Calculated properties

crystal & space group & system & functional & remark & result \\
\hline
YF3 & P-3c1 & Hf on Y's site & hybrid DFT (HSE06) & - & transition level ε(1+/0) measured from the VBM 8.11 eV; transition level ε(1+/0) measured down from the CBM 1.91 eV; transition level ε(2-/3-) measured from the VBM 8.94 eV; transition level ε(2-/3-) measured down from the CBM 1.08 eV \\
FeNF2 & C2/m & (100) surface, ending in 2 F over 2 Fe, from the bulk band edges & r2SCAN+U+rVV10 & - & EA 3.0 eV \\
Sc2Se3 & C2/m & N on Se's site, site 4i at 0.26 0 0.75, in the growth that favours it most & r2SCAN with HSE06 band edges & - & defect formation energy at the valence band maximum (q = +1) 2.84 eV; defect formation energy at the valence band maximum (q = 0) 2.09 eV; defect formation energy at the valence band maximum (q = -1) 2.10 eV \\
As$_2$BiMnO$_8$ & Imm2 & - & DFT (r2SCAN) & - & magnetic moment per atom 0.0 μB per atom \\
NaMoSbO5 & P21/c & (100) surface, ending in O over Na, from the bulk band edges & DFT (r2SCAN) & - & E$_{vac}$ − E$_{VBM}$ 7.0 eV \\
columbite-type MgNb$_2$O$_6$ & - & (110)-oriented surface, O termination above O and MgNb, from the bulk band edges & hybrid DFT (HSE06) & - & EA 3.0 eV \\
(In$_x$Al$_{1-x}$)$_2$O$_3$ (x = 0.625) & R-3c & random substitutional alloy & DFT (r2SCAN) & - & average first-neighbour In–O interatomic distance 2.18 Å; average first-neighbour Al–O interatomic distance 1.99 Å \\
Ho₂Si₄CN₆ & P2₁/c & N_C, at the defect's most favorable μ limit & r2SCAN with HSE06 band edges & - & defect formation energy at the valence band maximum (q = +1) -2.33 eV; defect formation energy at the valence band maximum (q = -1) 5.42 eV \\
CaF2 & Fm-3m & Na on Ca's site next to a vacancy of Ca & PBE0 & the host may rearrange around Na_Ca–v_Ca(-1); the host may rearrange around v_Ca(0) & pairing energy for (Na$_{Ca}$-V$_{Ca}$)$^{1-}$ from Na$_{Ca}^{1-}$ + V$_{Ca}^{0}$ (positive = bound) 0.76 eV \\
CaO$_6$TeZr & P-31c & (11-24)-oriented surface, O termination above O and CaZrTeO$_2$, from the bulk band edges & DFT (r2SCAN) & - & E$_{vac}$ − E$_{VBM}$ 7.2 eV \\
BiO$_6$Sr$_4$ & R-3c & (11-20)-oriented surface, half a layer of Sr$_2$Bi$_2$ termination above 2 O & DFT (r2SCAN) & - & electron work function 2.4 eV \\
CoK$_6$Se$_4$ & P6$_3$mc & (10-10)-oriented surface, K termination above 2 K, from the bulk band edges & r2SCAN+rVV10 & - & EA 0.9 eV \\
Hf$_3$MgN$_4$ & Pm-3m & (110)-oriented surface, half a layer of Hf$_2$N$_2$ termination above MgHfN$_2$ & DFT (r2SCAN) & - & direction-averaged surface stress (tensile positive) 1.7 N/m \\
Ni$_2$PSn & Pnma & (001)-oriented surface, Ni (out of 4 Ni) termination above SnP, 3 Ni (out of 4 Ni) and SnP & DFT (r2SCAN) & - & direction-averaged surface stress (tensile positive) 2.5 N/m \\
ZnO2 & Pa-3 & interstitial H & r2SCAN with HSE06 band edges & - & zero-phonon line (ZPL) for electron capture at q = 0 3.34 eV; Franck–Condon shift for electron capture at charge 0 0.92 eV; mean phonon energy of the q → q − 1 electron-capture transition with q = 0 46 meV; lower-bound estimate of the Huang–Rhys parameter S for electron trapping in charge state 0 20.1; configuration-coordinate crossing-point barrier for electron capture by the 0 charge state 1.58 eV; emission peak energy for radiative electron capture in charge state 0 2.42 eV \\
AlNiO$_4$Sc & Imma & neutral nickel vacancy (VNi), Ni-rich & r2SCAN+U & - & variation of the total magnetic moment 1.9 μ_B \\